Calculated properties

[GGA-PBE] Ge2SSe [Pmn2_1, No. 31], neutral selenium antisite on the sulfur site, relative to the pure elements, supercell of 32 atoms (remark: doubtful: it includes the strain energy of another functional's geometry): E_f = 0.14 eV
[GGA-PBE] NbTaC2 [R-3m, No. 166], neutral vacancy on the tantalum sublattice, relative to the pure elements, supercell of 28 atoms: E_f = 4.04 eV
[SevenNet-l3i5 (machine-learned potential)] MgZnO2 [R-3m], neutral O vacancy, 28-atom cell, from the pure elements: E_f = 5.11 eV
[GGA-PBEsol] LaYH6O6 [P-6], neutral O interstitial, 28-atom cell, from the pure elements: E_f = 0.34 eV
[r2SCAN meta-GGA] B2NP [R3m, No. 160], neutral vacancy on the boron sublattice (next to 1 N), relative to the pure elements, supercell of 28 atoms (remark: doubtful: it includes the strain energy of another functional's geometry): E_f = 1.46 eV
[PET-OMAD-S (machine-learned potential)] MoZr2Hf2C5 [R-3m, No. 166], neutral vacancy on the hafnium sublattice, relative to the pure elements, supercell of 30 atoms: E_f = 7.92 eV
[PET-MAD-S 1.6 (machine-learned potential)] lautite (CuAsS) [Pnma], neutral S vacancy, 24-atom cell, from the pure elements: E_f = 2.09 eV
[DFT-LDA] jacutingaite HgPt2Se3, neutral vacancy on the mercury sublattice, relative to the pure elements, supercell of 36 atoms: E_f = 1.12 eV
[PET-OMat-S (machine-learned potential)] ZnCd2SeSTe [Pmm2, No. 25], neutral vacancy on the zinc sublattice (next to 2 S and 2 Te), relative to the pure elements, supercell of 24 atoms: E_f = 2.60 eV
[DFT-LDA] 2H-molybdenum(IV) selenide, neutral vacancy on the molybdenum sublattice, 24-atom supercell at +3.6% equibiaxial strain parallel to (0001), Mo-rich growth conditions (remark: doubtful: it includes the strain energy of another functional's geometry): E_f = 5.24 eV
[PW91] 6H-zinc(II) sulfide, neutral vacancy on the sulfur sublattice (site 1 of 3), in the zinc-rich limit, using a cell of 36 atoms (remark: doubtful: it includes the strain energy of another functional's geometry): E_f = 2.12 eV
[GGA-PBE] MoN (molybdenum mononitride) [P6_3/mmc, No. 194], neutral oxygen interstitial, in the nitrogen-rich limit, using a cell of 32 atoms: E_f = 2.65 eV
[DFT-LDA] W2Se3Te [P-3m1, No. 164], neutral tellurium antisite on the tungsten site (next to 6 Se), relative to the pure elements, supercell of 36 atoms (remark: doubtful: it includes the strain energy of another functional's geometry): E_f = 4.22 eV
[MACE-MPA-0 (machine-learned potential)] In2PSb [R3m, No. 160], neutral phosphorus antisite on the antimony site, relative to the pure elements, supercell of 28 atoms: E_f = -0.32 eV
[rSCAN] LiSb [P4/mmm, No. 123], neutral vacancy on the antimony sublattice, in the lithium-rich limit, using a cell of 32 atoms (remark: doubtful: it includes the strain energy of another functional's geometry): E_f = -0.64 eV
[GGA-PBE] AgCuAu3Sn3 [Pm], neutral Au vacancy (site 2 of 3), 32-atom cell, from the pure elements: E_f = 0.52 eV